DFT results

Task: estimate the r2SCAN result for Ca2ZrTiO6 in P21/c, no. 14 (evaluated at temperature T = 600 K).
Answer: phonon frequency below which 50% of the heat is carried 92 1/cm and phonon frequency below which 90% of the heat is carried 301 1/cm

Task: estimate the r2SCAN+rVV10 result for InAlSe3 in Cmc21, no. 36 (evaluated at temperature T = 600 K).
Answer: phonon frequency below which 50% of the heat is carried 29 1/cm and phonon frequency below which 90% of the heat is carried 102 1/cm

Q: What does r2SCAN give for GaAlO3 in R32, no. 155 (evaluated at temperature T = 600 K)?
A: The phonon frequency below which 50% of the heat is carried is 96 1/cm and the phonon frequency below which 90% of the heat is carried is 355 1/cm.

Q: What does r2SCAN give for Zn2SiO5 in Imm2, no. 44 (evaluated at temperature T = 300 K)?
A: The phonon frequency below which 50% of the heat is carried is 46 1/cm and the phonon frequency below which 90% of the heat is carried is 103 1/cm.

Task: estimate the r2SCAN result for CdZnSi2P4 in I-4, no. 82 (evaluated at temperature T = 300 K).
Answer: phonon frequency below which 50% of the heat is carried 42 1/cm and phonon frequency below which 90% of the heat is carried 97 1/cm

Q: What does r2SCAN give for YIn3S6 in P21/m, no. 11 (evaluated at temperature T = 300 K)?
A: The phonon frequency below which 50% of the heat is carried is 38 1/cm and the phonon frequency below which 90% of the heat is carried is 118 1/cm.

Task: estimate the r2SCAN result for LiAsO3 (lithium metaarsenate) in C2/c, no. 15 (evaluated at temperature T = 300 K).
Answer: phonon frequency below which 50% of the heat is carried 59 1/cm and phonon frequency below which 90% of the heat is carried 374 1/cm

Q: What does r2SCAN give for Na2YbGeO4 in I-42m, no. 121 (evaluated at temperature T = 600 K)?
A: The phonon frequency below which 50% of the heat is carried is 51 1/cm and the phonon frequency below which 90% of the heat is carried is 163 1/cm.

Task: estimate the r2SCAN result for orthorhombic perovskite praseodymium gallate (evaluated at temperature T = 300 K).
Answer: phonon frequency below which 50% of the heat is carried 62 1/cm and phonon frequency below which 90% of the heat is carried 258 1/cm

Q: What does r2SCAN+rVV10 give for La3CuSnSe7 in P63 (at 600 K)?
A: The phonon frequency below which 50% of the heat is carried is 29 1/cm and the phonon frequency below which 90% of the heat is carried is 72 1/cm.

Q: What does r2SCAN give for Ba2SiO4 (barium orthosilicate) in P21/m, no. 11 (evaluated at temperature T = 300 K)?
A: The phonon frequency below which 50% of the heat is carried is 40 1/cm and the phonon frequency below which 90% of the heat is carried is 233 1/cm.

Task: estimate the r2SCAN result for double perovskite Sr2CaTeO6 (evaluated at temperature T = 600 K).
Answer: phonon frequency below which 50% of the heat is carried 57 1/cm and phonon frequency below which 90% of the heat is carried 167 1/cm

Q: What does r2SCAN+rVV10 give for Sr5CaTe6 in C2/m (at 600 K)?
A: The phonon frequency below which 50% of the heat is carried is 50 1/cm and the phonon frequency below which 90% of the heat is carried is 87 1/cm.

Task: estimate the r2SCAN result for Mg2TiO4 (magnesium orthotitanate) in P4122, no. 91 (evaluated at temperature T = 300 K).
Answer: phonon frequency below which 50% of the heat is carried 79 1/cm and phonon frequency below which 90% of the heat is carried 147 1/cm

Task: estimate the r2SCAN result for KSmF4 in Pnma, no. 62 (evaluated at temperature T = 600 K).
Answer: phonon frequency below which 50% of the heat is carried 55 1/cm and phonon frequency below which 90% of the heat is carried 147 1/cm

Task: estimate the r2SCAN result for monoclinic aluminum niobate (evaluated at temperature T = 600 K).
Answer: phonon frequency below which 50% of the heat is carried 81 1/cm and phonon frequency below which 90% of the heat is carried 288 1/cm